Computed values

compound & space group & system & theory & remark & result \\
\hline
rhombohedral AlScYLaO$_6$ & R3, No. 146 & - & MACE-MPA-0+D3(BJ) (machine-learned potential) & - & arithmetic mean of the Voigt and Reuss shear moduli 89.32 GPa; Hill-averaged Young's modulus 227.7 GPa; second-order elastic constant C$_{11}$ 326.5 GPa; second-order elastic constant C$_{12}$ 133.2 GPa; second-order elastic constant C$_{13}$ 87.97 GPa; second-order elastic constant C$_{33}$ 262.3 GPa \\
hexagonal ZrAuSn intermetallic & P$\bar{6}$m2, No. 187 & - & PET-OMAD-S (machine-learned potential) & - & arithmetic mean of the Voigt and Reuss shear moduli 47.49 GPa; Hill-averaged Young's modulus 125.6 GPa; ΔE (vs. Pnma phase) 23.04 meV/atom; VRH Poisson's ratio 0.322; longitudinal sound velocity v$_l$ (polycrystalline) 4.023 km/s; S-wave velocity of the polycrystalline material 2.060 km/s \\
tetragonal SmCoSn intermetallic & P4/nmm, No. 129 & - & PET-OMat-S (machine-learned potential) & - & arithmetic mean of the Voigt and Reuss shear moduli 33.57 GPa; Hill-averaged Young's modulus 86.62 GPa; second-order elastic constant C$_{11}$ 133.2 GPa; second-order elastic constant C$_{12}$ 48.15 GPa; second-order elastic constant C$_{13}$ 35.82 GPa; second-order elastic constant C$_{33}$ 116.2 GPa \\
triclinic gold bismuth sulfide (AuBiS) & P1, No. 1 & - & PET-OMat-S (machine-learned potential) & - & arithmetic mean of the Voigt and Reuss shear moduli 8.36 GPa; Hill-averaged Young's modulus 22.63 GPa; VRH Poisson's ratio 0.353; longitudinal sound velocity v$_l$ (polycrystalline) 2.079 km/s; S-wave velocity of the polycrystalline material 0.991 km/s; Debye temperature Θ$_D$ from the average sound velocity 108.7 K \\
monoclinic copper indium tungsten sulfide (CuInW$_2$S$_8$) & C2/c, No. 15 & - & PET-MAD-S 1.6 (machine-learned potential) & - & arithmetic mean of the Voigt and Reuss shear moduli 18.51 GPa; Hill-averaged Young's modulus 46.95 GPa; VRH Poisson's ratio 0.269; longitudinal sound velocity v$_l$ (polycrystalline) 3.402 km/s; S-wave velocity of the polycrystalline material 1.914 km/s; Debye temperature Θ$_D$ from the average sound velocity 226.3 K \\
rhombohedral Mg$_3$Pt$_2$In$_2$ intermetallic & R$\bar{3}$m, No. 166 & - & MACE-MPA-0 (machine-learned potential) & - & arithmetic mean of the Voigt and Reuss shear moduli 12.93 GPa; Hill-averaged Young's modulus 36.68 GPa; second-order elastic constant C$_{11}$ 124.2 GPa; second-order elastic constant C$_{12}$ 108.9 GPa; second-order elastic constant C$_{13}$ 28.97 GPa; second-order elastic constant C$_{33}$ 113.7 GPa \\
La5Pb2O12 & C2/m & - & SevenNet-0 (machine-learned potential) & - & arithmetic mean of the Voigt and Reuss shear moduli 38.00 GPa; Hill-averaged Young's modulus 102.1 GPa; VRH Poisson's ratio 0.344; longitudinal sound velocity v$_l$ (polycrystalline) 4.846 km/s; S-wave velocity of the polycrystalline material 2.365 km/s; Debye temperature Θ$_D$ from the average sound velocity 309.2 K \\
orthorhombic copper hafnium telluride (Cu$_2$HfTe$_3$) & Imm2, No. 44 & - & PET-OMat-S (machine-learned potential) & doubtful: the cell is unstable against strain in DFT & arithmetic mean of the Voigt and Reuss shear moduli 10.99 GPa; Hill-averaged Young's modulus 30.69 GPa; VRH Poisson's ratio 0.396; longitudinal sound velocity v$_l$ (polycrystalline) 3.118 km/s; S-wave velocity of the polycrystalline material 1.293 km/s; Debye temperature Θ$_D$ from the average sound velocity 141.8 K \\
monoclinic ordered RuSi$_{0.5}$Ge$_{0.5}$ & P2$_1$, No. 4 & - & PET-OMat-S (machine-learned potential) & - & arithmetic mean of the Voigt and Reuss shear moduli 78.04 GPa; Hill-averaged Young's modulus 204.3 GPa; VRH Poisson's ratio 0.309; longitudinal sound velocity v$_l$ (polycrystalline) 5.600 km/s; S-wave velocity of the polycrystalline material 2.943 km/s; Debye temperature Θ$_D$ from the average sound velocity 407.0 K \\
trigonal Bi$_2$STeH$_2$ & P$\bar{3}$m1, No. 164 & - & SevenNet-l3i5 (machine-learned potential) & - & arithmetic mean of the Voigt and Reuss shear moduli 26.37 GPa; Hill-averaged Young's modulus 71.48 GPa; second-order elastic constant C$_{11}$ 112.3 GPa; second-order elastic constant C$_{12}$ 77.25 GPa; second-order elastic constant C$_{13}$ 58.42 GPa; second-order elastic constant C$_{33}$ 129.3 GPa \\
orthorhombic gallium scandium nitride (Ga$_5$ScN$_6$) & Pmm2, No. 25 & using the Ga$_5$AlN$_6$ cell parameters & DFT (PBEsol) & - & arithmetic mean of the Voigt and Reuss shear moduli 79.28 GPa; Hill-averaged Young's modulus 212.5 GPa; VRH Poisson's ratio 0.340; longitudinal sound velocity v$_l$ (polycrystalline) 7.452 km/s; S-wave velocity of the polycrystalline material 3.667 km/s \\
rhombohedral MoTi$_4$C$_2$N$_3$ & R3m, No. 160 & - & PET-OMat-S (machine-learned potential) & - & arithmetic mean of the Voigt and Reuss shear moduli 151.6 GPa; Hill-averaged Young's modulus 381.9 GPa; second-order elastic constant C$_{11}$ 451.7 GPa; second-order elastic constant C$_{12}$ 152.8 GPa; second-order elastic constant C$_{13}$ 185.4 GPa; second-order elastic constant C$_{33}$ 436.2 GPa \\